compound, space group, system, method, remark, result
MoSSe, Pmma, "neutral Se vacancy, 24-atom cell, from the pure elements", DFT-LDA, doubtful: it includes the strain energy of another functional's geometry, energy of formation 3.23 eV
CdAl₄As₄Se, Cm, -, TM, -, V/N 23.5 Å^3/atom